At the r²SCAN+D3(BJ) level, a (101)-oriented surface of Ba4AsP (P4/mmm, No. 123) (17.6 Å thin film) shows an average DOS within approximately ±0.2 eV of the Fermi level of 0.599 states/eV per atom.

At the WC+SOC level, HfZr2Cu (P4/mmm, No. 123) shows an average DOS within approximately ±0.2 eV of the Fermi level of 0.816 states/eV per atom and an average Fermi velocity of 2.688 10⁵ m/s.

At the LDA level, a (101) surface slab of MgTi2Ir2 (approximately 11 Å thick, indexed in the unit cell of the ordered structure) shows an average DOS within approximately ±0.2 eV of the Fermi level of 0.779 states/eV per atom.

At the r²SCAN level, MnCo5 (P4/mmm, No. 123) shows an average DOS within approximately ±0.2 eV of the Fermi level of 0.747 states/eV per atom, an electron spin polarization in an energy window around E_F of -54.12 % and a largest atomic spin magnetic moment of 3.103 μ_B.

According to HSE06, a (10-10)-oriented surface of La2RuCo3 (P63/mmc, No. 194) (13.3 Å thin film) has an average DOS within approximately ±0.2 eV of the Fermi level of 0.432 states/eV per atom, an electron spin polarization in an energy window around E_F of -6.57 % and a largest atomic spin magnetic moment of 2.019 μ_B.

According to PBEsol, a (010)-oriented surface of FeTi2Si2 (C2/m, No. 12) (5.6 Å thin film) has an average DOS within approximately ±0.2 eV of the Fermi level of 0.984 states/eV per atom, an electron spin polarization in an energy window around E_F of 11.20 % and a largest atomic spin magnetic moment of 1.681 μ_B.

At the HISS level, a (110)-oriented surface of NiCu3 (P4/mmm, No. 123) (5.3 Å thin film) shows an average DOS within approximately ±0.2 eV of the Fermi level of 0.325 states/eV per atom.

At the LDA level, the (100) surface of ZrIn2Al (I4/mmm) (10.3 Å film) (remark: doubtful) shows an average DOS within approximately ±0.2 eV of the Fermi level of 0.637 states/eV per atom.

According to HSE06, a (110)-oriented surface of MnPd3Al4 (P4/mmm, No. 123) (10.5 Å thin film) has an average DOS within approximately ±0.2 eV of the Fermi level of 0.310 states/eV per atom, an electron spin polarization in an energy window around E_F of -14.83 % and a largest atomic spin magnetic moment of 3.896 μ_B.

At the HISS level, La3Zn2 (I4/mmm) shows an average DOS within approximately ±0.2 eV of the Fermi level of 0.647 states/eV per atom.

At the HSEsol level, a (110)-oriented surface of Pd8Si2P (C2/m, No. 12) (11.6 Å thin film) shows an average DOS within approximately ±0.2 eV of the Fermi level of 0.285 states/eV per atom.

According to LDA, TiAl6 (C2/m, No. 12) has an average DOS within approximately ±0.2 eV of the Fermi level of 0.695 states/eV per atom.